{"compound": "(Na, Al)-codoped w-ZnO with Na on 25% and Al on 25% of cation sites", "system": "relaxed lattice parameters and positions (zero stress), one Zn₂₄Na₁₂Al₁₂O₄₈ SQS, no configurational averaging", "method": "r²SCAN+rVV10", "average Z*_Born(O) for directions perpendicular to c [e]": -1.89, "mean transverse (Born) effective charge Z*_T of O for displacement and polarization along c [e]": -1.94}
{"compound": "F/H-terminated GaN(101̄0) (one F per surface Ga, one H per surface N)", "system": "etch step *GaF + *NH + HCl(g) → *GaF-Cl + *NH-H (HCl splitting its H-Cl bond over GaF and NH), cell area 0.99 nm²", "method": "transition-state theory on rev-vdW-DF2//r²SCAN+rVV10", "remark": "not checked against measurements", "base-10 logarithm of the reaction rate in s⁻¹ per unoccupied site, starting from the gaseous reactant at 1 Torr and 25 °C": -22.4, "base-10 logarithm of the reaction rate in s⁻¹ per unoccupied site, starting from the gaseous reactant at 1 Torr and 250 °C": -11.9, "base-10 logarithm of the reaction rate in s⁻¹ per unoccupied site, starting from the gaseous reactant at 1 Torr and 600 °C": -6.2, "common logarithm of the rate coefficient in s⁻¹ for crossing the barrier from the adsorbed state at 25 °C": -19.6, "common logarithm of the rate coefficient in s⁻¹ for crossing the barrier from the adsorbed state at 250 °C": -6.4, "common logarithm of the rate coefficient in s⁻¹ for crossing the barrier from the adsorbed state at 600 °C": 0.7}
{"compound": "H interstitial in the interfacial region of amorphous Al₂O₃ on the (2̄01) surface of β-Ga₂O₃", "system": "depth of 4.7 Å in amorphous Al₂O₃ from interface 1, 1 O neighbor(s) in charge state +1, 2 Al neighbor(s) in charge state -1", "method": "HISS", "remark": "one site in one model; shallow levels aren't counted; its depth differs with its charge", "stable charge across the gap of β-Ga2O3 [e]": 1}
{"compound": "bare m-HfO₂(1̄11)", "system": "band of the Hf-F stretch of F bonded to Hf and Mo (mixed with the symmetric Mo-F stretch of F bonded to Hf and Mo; the highest in wavenumber of 3 such; one mode per cell) at the reacting site after the step MoF6 → MoF5* + F*, 1.3 nm² surface cell", "method": "rev-vdW-DF2", "remark": "such values missed their lab check in r2SCAN+rVV10; other bonds also changed, which the equation doesn't show; the product may have lower forms", "harmonic wavenumber [cm^-1]": 498}
{"compound": "the reaction Sc(Me-amd)Cp2* → Sc(Me-amd)(Cp)* + (Cp)* on Sc/Si-terminated ScSi(010) (axes c < a < b)", "system": "Me-amd: N,N'-dimethylacetamidinate", "method": "harmonic transition-state theory on r²SCAN+rVV10//rev-vdW-DF2", "remark": "the same calculation in rev-vdW-DF2 missed its lab check on barriers", "log10 of the reverse reaction rate per site in s⁻¹ at unit coverages and 300 °C": 4.6, "base-10 logarithm of the reactive sticking coefficient at 300 °C": 0.0}
{"compound": "In_6 on clean GaAs(110)", "system": "unreacted with the surface", "method": "r²SCAN+rVV10", "remark": "this method missed its lab check; the flat form isn't level", "ΔE(upright or heaped − flat-lying) [eV]": 0.59}
{"compound": "polar orthorhombic Hf₀.₅Zr₀.₅O₂(111) thin film (space group Pca2_1) with platinum (111) top and bottom electrodes shorted together", "system": "6 cation planes thick, ordered alloy, fcc Pt strained to fit the film, abrupt single-domain model, polarization counted from cubic fluorite, with La in place of all the outermost cations and 1/2 O removed for each outermost cation at its top interface", "method": "RPBE on r²SCAN+rVV10 geometries", "remark": "not checked against measurements; an electrode reconstructed; such voltages were far off in lab checks, mostly with the wrong sign", "built-in bias from the top-minus-bottom electron barrier difference at zero electric displacement [V]": 0.84}
{"compound": "ordered Hf₀.₅Zr₀.₅O₂", "space_group": "Pc, No. 7", "system": "complex of an aluminum dopant on a zirconium site and a titanium dopant on a hafnium site, polar orthorhombic phase, Hf and Zr in alternate (001) planes, charge -2, spin 1/2, about C1 symmetry, nucleus: O with 1 Ti at 2.03 Å, 1 Zr at 2.06 Å and 1 Hf at 2.11 Å, 2.03 Å from the atom with the most spin", "method": "HSE", "smallest-magnitude principal value of the ¹⁷O hyperfine tensor [MHz]": 0.92, "¹⁷O A-tensor eigenvalue of intermediate magnitude [MHz]": 5.39, "largest-magnitude principal value of the ¹⁷O hyperfine tensor [MHz]": 6.82, "core correction A_1c to the ¹⁷O Fermi-contact hyperfine coupling [MHz]": -0.34}